monoclinic GeSiON₂ in Cm, monoclinic by DFT (r2SCAN) => energy of formation -1.24 eV/atom
tetragonal Fe₂Co₃ in I4/mmm, tetragonal by DFT (r2SCAN) => energy of formation -0.18 eV/atom
La6Ir3Ag in P21/m by DFT (r2SCAN) => energy of formation -0.65 eV/atom
tetragonal TiNb₇ in I4/mmm, tetragonal by DFT (r2SCAN) => energy of formation 0.02 eV/atom
cubic Sc₄C₃ in I-43d, cubic by r2SCAN+rVV10 => energy of formation -0.67 eV/atom
orthorhombic TlHgAsS₃ in Cmce, orthorhombic by r2SCAN+rVV10 => energy of formation -0.30 eV/atom
Pd2ZnSi in Cmcm by DFT (r2SCAN) => energy of formation -0.52 eV/atom
triclinic La₁₇Sn₆VO₃₆ in P1, triclinic by DFT (r2SCAN) => energy of formation -3.08 eV/atom